Computed values

amorphous In-Ga oxide (In:Ga = 1:1), O atom (neighbours In at 2.05 Å (which has 4 O), In at 2.16 Å (5 O), In at 2.31 Å (6 O), In at 2.35 Å (6 O); 2.18 Å from the defect) at an O vacancy (charge +2; the missing O was bonded to 3 In and 1 Ga; nearest metals In at 2.4 Å, In at 2.4 Å, Ga at 2.5 Å, In at 2.6 Å and Ga at 3.1 Å) by HSE06 ΔSCF on r²SCAN geometries (remark: not checked against measurements; a learned potential made the glass; includes a lasting rearrangement of the glass; without the cell's charged background, about 0.2 eV higher per unit of positive charge) -> O 1s chemical shift in binding energy, referenced to the average of all O sites in the defect-free film 0.06 eV
diffusion of C along the boundary of a Σ7 (321)[-111] symmetric tilt bicrystal of fcc Ir by RPBE (remark: the same calculation in r2SCAN missed its lab check) -> activation energy Q for diffusion parallel to [-111], incl. any defect formation 0.65 eV, activation energy Q for diffusion parallel to [1-45], incl. any defect formation 1.05 eV, change in diffusion activation energy from bulk to boundary (direction of lowest activation energy) -0.84 eV, Qgb,min − Q_bulk + E_seg -2.11 eV
amorphous HfO2 with 6.7 OH per nm², Cl atom (bonded to S; accepting an H bond from O; one of 2 alike) of intact adsorbed SOCl2, coverage 0.84 per nm² by r²SCAN on r²SCAN+rVV10 geometries (remark: one small patch, and a learned potential made the glass; at best metastable, as a reacted form is lower) -> atoms-in-molecules (AIM) charge on Cl in the ground state -0.32 e, range of initial-state Cl 2p3/2 core-level shifts among like atoms (max − min) 0.17 eV
Pt2Al3 (P-3m1), freestanding 0.42-nm-thick (01-12)-oriented thin film, at 300 K, for charge transport in the [01-1-1] direction in a slab of 6 atomic planes by RPBE on rescaled r²SCAN geometries (remark: not checked against measurements) -> width-normalised Sharvin conductance GSh/W 2.66 G₀/nm, ballistic Landauer conductance per cross-sectional area G/A 0.482 ×10¹⁵ S/m², area-normalized ballistic conductance relative to bulk 1.11, conductivity normalised by its bulk value at the same constant τ 0.601
bare (0001) surface of α-Al2O3, surface Al atom (bonded to 3 O, and to F of the adsorbate; 0.2 Å above the adsorbate-free surface's top heavy atom) beside intact adsorbed CH2F2, θ = 0.73 nm⁻² by r²SCAN+rVV10 -> smallest bond length d(Al–O) 1.70 angstrom, length of the longest aluminum–oxygen bond 1.71 angstrom, substrate–adsorbate bond distance d(Al–F) 1.91 angstrom
amorphous In-Zn mixed oxide with a molar In-to-Zn ratio of 1:2, Zn atom (with a share of the trapped electrons; neighbours O at 1.98, 2.01 and 2.04 Å; nearest metal In at 2.56 Å; 1.89 Å from the defect) at an O vacancy holding one H (charge -1; as H on metal; the missing O was bonded to 2 In and 2 Zn; nearest metals Zn at 1.9 Å, In at 1.9 Å, Zn at 2.4 Å, In at 2.6 Å and Zn at 3.0 Å) by HSE06 ΔSCF on r²SCAN geometries (remark: not checked against measurements; a learned potential made the glass; it may ionize in a larger cell; metals trap two of the electrons, and in HSE06 such forms are almost never as stable as charge +1; without the cell's charged background, about 0.2 eV higher per unit of positive charge) -> Zn 2p chemical shift in binding energy, referenced to the average of all Zn sites in the defect-free film -0.22 eV
CH3OH* dissociation to CH3O* + H* on C6H6/Mo(321) with 1.2 C6H6 species/nm², 1.67 nm² surface supercell by r²SCAN+rVV10//rev-vdW-DF2 (remark: the same calculation in rev-vdW-DF2 missed its lab check on clean surfaces' barriers; the clean surface's cell may differ in width) -> ETS(covered) − ETS(clean), both relative to the gas phase 0.11 eV
aqueous [Cu(C6H5N3)2(H2O)4]²⁺, octahedral, doublet, ligand bound by 2 ring N, protonated at ring N ×2; ligand, in any protonation state: benzotriazole by ωB97M-V/SMD//B3LYP-D4 with no outer waters -> Cu charge in Knizia's intrinsic atomic orbital scheme 1.40 e, mean intrinsic atomic orbital charge per benzotriazole ligand 0.16 e, mean IAO partial charge on the H₂O ligands 0.07 e, charge of the most positive hydrogen atom in the intrinsic atomic orbital basis 0.438 e, Nα − Nβ on Cu 0.76
adsorbed SiH3CH3 on the silicon-terminated (111) surface of C54-phase TiSi2 already bearing 8.8 bromine adatoms per square nanometer, 1.36 nm² surface supercell by rev-vdW-DF2 (remark: the surface itself rearranges; an adsorbed state may be short-lived; the layer has a lower arrangement that the search missed; the search may have missed a lower arrangement of the layer; may include a further rebuilding of the surface; the layer is metastable) -> d(C–H) in the adsorbate 1.10 angstrom, d(C–Si) in the adsorbate 1.88 angstrom, maximum Si–H bond distance in the adsorbate 1.50 angstrom
InGaZnO4 (P2/m), Li_Zn–Li_Zn complex, cation-ordered structure, total magnetic moment 1 μB for q = +1 and 0 μB for q = 0 by HISS (remark: from an extrapolated curve; such barriers missed their lab check, and real ones can be far lower) -> Marcus-theory energy barrier to electron capture, initial charge +1 0.42 eV, ΔEb for hole capture, q = 0 (classical, from potential energy curves along the configuration coordinate) 0.06 eV, Marcus barrier for hole capture in charge state 0 0.04 eV
diamond cubic Si (Fd-3m), Au on Si's site next to interstitial C, net spin 2 μB at charge +1 and 1 μB at charge 0 by HISS (remark: the same atoms are lower as another defect; the spin is unsure) -> generalised configuration coordinate offset ΔQ between the +1 and 0 charge states 2.13 amu^½ Å, maximum atomic displacement between charge states +1 and 0 0.15 angstrom
GaN, Mn_Ga–Li_Ga complex, charge -2, spin 2, about Cs symmetry, nucleus: Ga with 4 N at 1.91 to 1.95 Å, 3.22 Å from the atom with the most spin by PBEsol on HSE06 geometries (remark: the isotropic part lacks core polarization) -> isotropic hyperfine parameter a(⁶⁹Ga) 17.3 MHz, b(⁶⁹Ga) (axial hf term, A∥ = a + 2b) 0.96 MHz